First-principles data

Q: What does optB88-vdW give for CsRbTlSb [Imm2] (remark: doubtful: the gap is so narrow that the bands may be crossed or inverted)?
A: The calculated smallest valence-to-conduction band gap at the same k-point is 0.695 eV.

Q: What does WC give for silicon at the rhodium position in B2 RhIn (1 in 16) (remark: doubtful: it includes the strain energy of another functional's geometry)?
A: The energy of substitution is 2.4 eV.

Q: What does HSE06 give for hydrogen at the oxygen position in Zn2SiO4-II (1 in 16)?
A: The calculated largest gap near E_F is 3.087 eV, the calculated ε(lowest unoccupied) − ε(highest occupied) is 1.102 eV, the total magnetic moment per cell is 1 μB and the largest local magnetic moment (spin contribution) is 0.075 μB.
In the lab, undoped Zn2SiO4 (willemite, R-3) shows a band gap of 5.4 eV.

Q: What does HSE06 give for lead at the aluminum position in B8 AlAs (1 in 18)?
A: The density of states within about 0.4 eV of the Fermi energy is 0.158 states/eV per atom.

Q: What does PBEsol give for CdSn3Se4 [P4/mmm]?
A: The elastic constant C33 is 139.5 GPa, the elastic constant C44 is 15.13 GPa, the Poisson's ratio (Voigt–Reuss–Hill average) is 0.294, the longitudinal acoustic velocity (polycrystalline average) is 3.833 km/s, the shear sound speed (polycrystalline) is 2.071 km/s and the θ_D^el is 234.2 K.

Q: What does vdW-DF3-opt2 give for the Sr2AgAl (010) surface [P21/m] (9.3 Å film)?
A: The density of states within about 0.2 eV of the Fermi energy is 0.819 states/eV per atom.

Task: estimate the HSE06 result for ZrTiN2 [C2].
Answer: density of states within about 0.4 eV of the Fermi energy 0.316 states/eV per atom

Task: estimate the r2SCAN+rVV10 result for P substituting for Te in Ag2In2Se3Te [C2] (1 in 4).
Answer: energy of substitution 1.2 eV